First-principles data

Compound; Space group; Theory; Result
Pd₅Ge; #12; r²SCAN; "unscreened plasma energy of free electrons 5.29 eV; least unscreened plasma energy over polarisations 4.62 eV; plasmonic quality −ε1/ε2 at 633 nm 0.41; sunlight absorbed by an opaque piece 35 %; daylight through a 10 nm film 27 %; width of hyperbolic range 0.00 eV"
Rh₆YLaB₄; #47; r²SCAN; "unscreened plasma energy of free electrons 4.52 eV; least unscreened plasma energy over polarisations 2.61 eV; lowest plasmon 12.71 eV; plasmonic quality −ε1/ε2 at 633 nm 0.13; sunlight absorbed by an opaque piece 41 %; daylight through a 10 nm film 30 %"
GaAuCu₂; #119; r²SCAN; "unscreened plasma energy of free electrons 8.07 eV; lowest plasmon 13.16 eV; plasmonic quality −ε1/ε2 at 633 nm 1.4; sunlight absorbed by an opaque piece 24 %; daylight through a 10 nm film 36 %; width of hyperbolic range 0.00 eV"
Ti₈C₃P₂N₃; #164; r²SCAN; "unscreened plasma energy of free electrons 2.65 eV; least unscreened plasma energy over polarisations 2.17 eV; lowest plasmon 16.72 eV; plasmonic quality −ε1/ε2 at 633 nm 0.40; sunlight absorbed by an opaque piece 41 %; daylight through a 10 nm film 32 %"
Ir₂SrSb₂; #12; r²SCAN; "unscreened plasma energy of free electrons 3.77 eV; least unscreened plasma energy over polarisations 3.07 eV; lowest plasmon 15.74 eV; sunlight absorbed by an opaque piece 54 %; daylight through a 10 nm film 29 %; width of hyperbolic range 0.00 eV"
PtFeMn₆; #123; r²SCAN; "unscreened plasma energy of free electrons 3.67 eV; least unscreened plasma energy over polarisations 3.46 eV; lowest plasmon 11.74 eV; sunlight absorbed by an opaque piece 45 %; daylight through a 10 nm film 21 %; width of hyperbolic range 0.00 eV"
Al₃Ba₄Ge₅; #187; r²SCAN; "unscreened plasma energy of free electrons 3.43 eV; least unscreened plasma energy over polarisations 1.70 eV; lowest plasmon 11.40 eV; sunlight absorbed by an opaque piece 56 %; daylight through a 10 nm film 32 %; width of hyperbolic range 0.12 eV"
LaPdZn2Si; Imm2; r²SCAN; "unscreened plasma energy of free electrons 4.78 eV; least unscreened plasma energy over polarisations 4.42 eV; lowest plasmon 13.58 eV; plasmonic quality −ε1/ε2 at 633 nm 0.31; sunlight absorbed by an opaque piece 42 %; daylight through a 10 nm film 32 %"
MoNb₄Zr; #12; r²SCAN; "unscreened plasma energy of free electrons 5.05 eV; least unscreened plasma energy over polarisations 4.82 eV; lowest plasmon 10.55 eV; plasmonic quality −ε1/ε2 at 633 nm 0.26; sunlight absorbed by an opaque piece 32 %; daylight through a 10 nm film 20 %"
Al₅Ag₃Sr₂; #72; r²SCAN; "unscreened plasma energy of free electrons 4.29 eV; lowest plasmon 11.90 eV; plasmonic quality −ε1/ε2 at 633 nm 0.60; sunlight absorbed by an opaque piece 33 %; daylight through a 10 nm film 35 %; width of hyperbolic range 0.00 eV"
BaGaGe; P-6m2; r²SCAN; "unscreened plasma energy of free electrons 3.82 eV; least unscreened plasma energy over polarisations 2.32 eV; lowest plasmon 11.44 eV; sunlight absorbed by an opaque piece 57 %; daylight through a 10 nm film 29 %; width of hyperbolic range 0.22 eV"
MgLa₃N; #47; r2SCAN+rVV10; "unscreened plasma energy of free electrons 3.73 eV; least unscreened plasma energy over polarisations 3.31 eV; lowest plasmon 11.21 eV; plasmonic quality −ε1/ε2 at 633 nm 0.54; sunlight absorbed by an opaque piece 40 %; daylight through a 10 nm film 38 %"
MnMoNb₂; #225; r²SCAN; "unscreened plasma energy of free electrons 5.80 eV; lowest plasmon 11.15 eV; sunlight absorbed by an opaque piece 37 %; daylight through a 10 nm film 13 %; mean interband ε2 from 800 to 2500 nm 45"
Pt₃Fe; #139; r²SCAN; "unscreened plasma energy of free electrons 4.87 eV; least unscreened plasma energy over polarisations 4.59 eV; plasmonic quality −ε1/ε2 at 633 nm 0.23; sunlight absorbed by an opaque piece 32 %; daylight through a 10 nm film 13 %; width of hyperbolic range 0.00 eV"
AlRh₅Ca₂P₂; #127; r²SCAN; "unscreened plasma energy of free electrons 3.36 eV; least unscreened plasma energy over polarisations 1.91 eV; lowest plasmon 18.10 eV; sunlight absorbed by an opaque piece 47 %; daylight through a 10 nm film 27 %; width of hyperbolic range 0.00 eV"
La6PSe5; C2/m; r2SCAN+rVV10; "unscreened plasma energy of free electrons 4.06 eV; least unscreened plasma energy over polarisations 3.79 eV; lowest plasmon 1.93 eV; width of clear window above plasmon 0.00 eV; sunlight absorbed by an opaque piece 48 %; daylight through a 10 nm film 77 %"
AuIr₂RhLa₆; #146; r²SCAN; "unscreened plasma energy of free electrons 1.88 eV; lowest plasmon 10.99 eV; sunlight absorbed by an opaque piece 47 %; daylight through a 10 nm film 35 %; width of hyperbolic range 0.00 eV; mean interband ε2 from 800 to 2500 nm 36"
Fe₂TmO₄; #12; r2SCAN+U; "unscreened plasma energy of free electrons 1.83 eV; least unscreened plasma energy over polarisations 0.03 eV; lowest plasmon 1.36 eV; interband onset 1.54 eV; width of clear window above plasmon 0.18 eV; sunlight absorbed by an opaque piece 81 %"
Ru₆ZrSc₅; #71; r²SCAN; "unscreened plasma energy of free electrons 6.09 eV; least unscreened plasma energy over polarisations 5.69 eV; lowest plasmon 11.32 eV; sunlight absorbed by an opaque piece 41 %; daylight through a 10 nm film 30 %; width of hyperbolic range 0.00 eV"
Ir₅Ta₄Mg; #123; r²SCAN; "unscreened plasma energy of free electrons 6.38 eV; least unscreened plasma energy over polarisations 5.85 eV; lowest plasmon 15.22 eV; sunlight absorbed by an opaque piece 40 %; daylight through a 10 nm film 20 %; width of hyperbolic range 0.00 eV"
AlMoVTi; #216; r²SCAN; "unscreened plasma energy of free electrons 2.52 eV; lowest plasmon 17.48 eV; sunlight absorbed by an opaque piece 41 %; daylight through a 10 nm film 18 %; mean interband ε2 from 800 to 2500 nm 47"
PdRh₂RuLa₆; #146; r²SCAN; "unscreened plasma energy of free electrons 2.36 eV; least unscreened plasma energy over polarisations 2.20 eV; lowest plasmon 9.99 eV; sunlight absorbed by an opaque piece 46 %; daylight through a 10 nm film 25 %; width of hyperbolic range 0.00 eV"
BiAu₂Pd; #59; r²SCAN; "unscreened plasma energy of free electrons 4.71 eV; least unscreened plasma energy over polarisations 4.04 eV; lowest plasmon 10.78 eV; plasmonic quality −ε1/ε2 at 633 nm 0.43; sunlight absorbed by an opaque piece 34 %; daylight through a 10 nm film 21 %"
CuHoP₂; #129; r²SCAN; "unscreened plasma energy of free electrons 5.27 eV; least unscreened plasma energy over polarisations 1.23 eV; lowest plasmon 18.10 eV; sunlight absorbed by an opaque piece 47 %; daylight through a 10 nm film 37 %; width of hyperbolic range 1.06 eV"
Ag2InGa3; R-3m; r²SCAN; "unscreened plasma energy of free electrons 6.96 eV; least unscreened plasma energy over polarisations 6.28 eV; lowest plasmon 11.62 eV; plasmonic quality −ε1/ε2 at 633 nm 1.5; sunlight absorbed by an opaque piece 16 %; daylight through a 10 nm film 14 %"
MgCuSn; P63mc; r²SCAN; "unscreened plasma energy of free electrons 6.62 eV; least unscreened plasma energy over polarisations 6.52 eV; lowest plasmon 13.66 eV; sunlight absorbed by an opaque piece 36 %; daylight through a 10 nm film 25 %; width of hyperbolic range 0.00 eV"
Mg2AgGa2; C2/m; r²SCAN; "unscreened plasma energy of free electrons 6.52 eV; least unscreened plasma energy over polarisations 5.76 eV; lowest plasmon 12.32 eV; plasmonic quality −ε1/ε2 at 633 nm 0.19; sunlight absorbed by an opaque piece 28 %; daylight through a 10 nm film 15 %"
AuLaGe₃; #63; r²SCAN; "unscreened plasma energy of free electrons 5.53 eV; least unscreened plasma energy over polarisations 2.97 eV; lowest plasmon 14.15 eV; plasmonic quality −ε1/ε2 at 633 nm 0.34; sunlight absorbed by an opaque piece 34 %; daylight through a 10 nm film 20 %"
Ru₆Th₂C₅; #127; r²SCAN; "unscreened plasma energy of free electrons 2.87 eV; least unscreened plasma energy over polarisations 2.46 eV; lowest plasmon 13.26 eV; sunlight absorbed by an opaque piece 46 %; daylight through a 10 nm film 24 %; width of hyperbolic range 0.00 eV"
AuNb₃; #123; r²SCAN; "unscreened plasma energy of free electrons 5.12 eV; least unscreened plasma energy over polarisations 4.90 eV; lowest plasmon 12.79 eV; plasmonic quality −ε1/ε2 at 633 nm 0.10; sunlight absorbed by an opaque piece 36 %; daylight through a 10 nm film 17 %"
Ga₂Co₅Ti; #139; r²SCAN; "unscreened plasma energy of free electrons 4.23 eV; least unscreened plasma energy over polarisations 2.75 eV; lowest plasmon 16.31 eV; sunlight absorbed by an opaque piece 43 %; daylight through a 10 nm film 19 %; width of hyperbolic range 0.00 eV"
Nb₂Hf₃Ge₃; #193; r²SCAN; "unscreened plasma energy of free electrons 2.84 eV; least unscreened plasma energy over polarisations 2.17 eV; lowest plasmon 19.35 eV; sunlight absorbed by an opaque piece 46 %; daylight through a 10 nm film 20 %; width of hyperbolic range 0.00 eV"